Calculated properties

formula & space group & system & method & result \\
\hline
ordered Mg0.25Cd0.5Zn0.25Se & P1 & - & PET-OMAD-S+D3(BJ) (machine-learned potential) & volume 25.3 Å³/atom \\
Ba4BiO6 & R-3c & +1.2% biaxial strain in the (10-10) plane & PBEsol & density of states within about 0.4 eV of the Fermi level 0.235 states/eV per atom; energy relative to the unstrained cell 2.258 meV/atom; mean in-plane stress, positive in tension 1.575 GPa \\